Calculated properties

1. C2 Ge1 Si2 (R3m), external pressure of 4.5 GPa: GFN1-xTB (tight binding) electronic density of states near the Fermi level (within about 0.2 eV) 0.216 states/eV per atom
2. Mo2Co (I4/mcm): SCAN electronic density of states near the Fermi level (within about 0.2 eV) 0.947 states/eV per atom
3. S2 Ta1 Te2 W1 (P-6m2): r2SCAN+D3(BJ) electronic density of states near the Fermi level (within about 0.2 eV) 0.564 states/eV per atom
4. ordered W$_{0.5}$Mo$_{0.5}$N (P3m1): GGA-PBE electronic density of states near the Fermi level (within about 0.2 eV) 0.655 states/eV per atom